DFT results

compound; case; theory; remark; log10 of the back-reaction rate constant in s⁻¹ at 250 °C
clean Cu(111); "reaction C5H9O2* → C5H9O* + O* at a full inhibitor layer of pivalic acid (bound by tBuCOOH → C5H9O2* + ½ H2; 3.4 per nm²), supercell area of 1.48 nm²"; transition-state theory on optB88-vdW//r2SCAN+rVV10; "r2SCAN+rVV10 missed its lab check on layers' densities and losses; other bonds change too; the products may lie far above their lowest places; with estimated vibrations"; 11.2